When the orthorhombic calcium zirconate (001)/tetragonal tin dioxide (100) interface is calculated with r²SCAN+rVV10, the work of separation is 2.15 J/m², the shortest distance across is 2.04 Å and the interface dipole is -2.52 eV.

When the monoclinic CuAl(001)/α-Pt2Si(100) interface is calculated with r²SCAN+rVV10, the work of separation is 3.01 J/m², the shortest distance across is 2.41 Å and the contact potential is -1.39 eV.

When P42/m La2Pd2O5(100) on P63/mmc MoSe2(0001) is calculated with r²SCAN+rVV10, the work of separation is 0.450 J/m², the shortest distance across is 2.89 Å and the interface dipole is -0.346 eV.

When the sillenite Bi12GeO20(100)/orthorhombic disilicon dinitride oxide (110) interface is calculated with r²SCAN+rVV10, the work of separation is 1.82 J/m², the shortest distance across is 1.62 Å and the interface dipole is -2.04 eV.

When P-3m1 Sb2Te(0001) on P21/m PbTi3O7(001) is calculated with r²SCAN+rVV10 (remark: this method failed a lab check: work of separation), the work of separation is 0.355 J/m².

We ran r²SCAN+rVV10 on the trigonal tantalum hemicarbide (01-11)/bcc tungsten(100) interface, lattice match 4 and found that its work of separation is 5.50 J/m², its shortest distance across is 2.14 Å and its contact potential is 0.337 eV.

When the bcc tungsten(110)/chalcopyrite silver gallium telluride (101) interface, lattice match 2 is calculated with r²SCAN+rVV10 (remark: this method failed a lab check: work of separation), the work of separation is 2.41 J/m².

When I41/amd SrCu2O2(100) on Fd-3m Si(110) is calculated with r²SCAN+rVV10, the work of separation is 1.52 J/m², the shortest distance across is 1.70 Å and the interface dipole is -1.82 eV.

When the fcc copper(111)/α-Mg3Sb2(10-11) interface, lattice match 2 is calculated with r²SCAN+rVV10 (remark: this method failed a lab check: work of separation), the work of separation is 1.37 J/m².

When the Ta-terminated ditantalum nitride (0001)–tungsten(110) interface is calculated with r²SCAN+rVV10, the work of separation is 6.84 J/m², the work of adhesion (at most twice the metal's surface energy) is 6.84 J/m², the contact angle is 41.6 degrees and the spacing is 2.27 Å.

When the tetragonal Nb5Se4(110)/cubic zirconia(110) interface is calculated with r²SCAN+rVV10 (remark: this method failed a lab check: work of separation), the work of separation is 1.07 J/m².

When the rhombohedral RbErS2(10-14)/cubic strontium fluoride (110) interface, lattice match 2 is calculated with r²SCAN+rVV10, the work of separation is 0.818 J/m², the shortest distance across is 2.26 Å and the interface dipole is 1.34 eV.

We ran r²SCAN+rVV10 on the cubic zinc sulfide (110)/tetragonal zinc germanium phosphide (110) interface and found that its work of separation is 1.56 J/m², its shortest distance across is 2.30 Å and its interface dipole is -0.159 eV.

When the hexagonal boron nitride (0001)/β-Ag2MoO4(110) interface is calculated with r²SCAN+rVV10, the work of separation is 0.381 J/m², the shortest distance across is 2.40 Å and the interface dipole is -0.846 eV.

When Pm-3n Mo3Ge(100) on C2/c BiVO4(010) is calculated with r²SCAN+rVV10 (remark: this method failed a lab check: work of separation), the work of separation is 1.93 J/m².

When the CsCl-type TbZn(100)/bcc tungsten(110) interface, lattice match 4 is calculated with r²SCAN+rVV10, the work of separation is 3.74 J/m², the shortest distance across is 2.48 Å and the contact potential is -0.650 eV.